Computed values

crystal  system  theory  remark  initial-state In 1s binding-energy shift (relative to its element's mean in the defect-free film) [eV]  initial-state In 1s binding-energy shift (relative to the same atom without the defect) [eV]
InGaZnO4 (amorphous, low density, 5.53 g/cm³)  In atom (with a share of the trapped electrons; neighbours O at 2.11, 2.25 and 2.32 Å; nearest metal Ga at 3.12 Å; 3.23 Å from the defect) at interstitial H (charge -1; as a hydroxyl; nearest metals Ga at 2.3 Å, Ga at 2.4 Å, Ga at 3.0 Å, Ga at 3.0 Å and Ga at 3.1 Å)  r2SCAN  not checked against measurements; a learned potential made the glass; metals trap two of the electrons, and in HSE06 such forms are almost never as stable as charge +1; includes a lasting rearrangement of the glass; without the cell's charged background, about 0.2 eV higher per unit of positive charge; with the core hole its sign may differ  0.37  -0.02